Calculated properties

With PBEsol on HSE06 geometries, we obtain for a complex of Mg at the Ga position and Mn at the Ga position in α-GaN (charge -1, spin 2, about Cs symmetry, nucleus: Ga with 4 N at 1.92 to 1.96 Å, 3.18 Å from the atom with the most spin, mean of 2 alike) a ⁶⁹Ga nuclear quadrupole coupling eQV_zz/h of -6.44 MHz and a Voronoi spin population of the atom of 0.019 electrons.
With r²SCAN on HSE06 geometries, we obtain for Ge on Ga's site next to Ti on Ga's site in beta-Ga2O3 (C2/m) (charge +1, spin 1/2, on the Ga site with 4 O at a mean 1.84 Å and the Ga site with 6 O at a mean 2.00 Å, about C1 symmetry, nucleus: Ga with 4 O at 1.83 to 1.87 Å, 3.45 Å from the atom with the most spin) a ⁶⁹Ga nuclear quadrupole coupling eQV_zz/h of 15.5 MHz and a Voronoi spin population of the atom of 0.001 electrons.